- carbon at the Σ7 (111) twist boundary in face-centered cubic copper, one solute atom per 1.16 nm²: DFT (PBEsol) (remark: the same calculation in r2SCAN missed its lab check) segregation energy at the most stable site, relative to an interstitial site in bulk Cu (negative = favorable segregation) -0.58 eV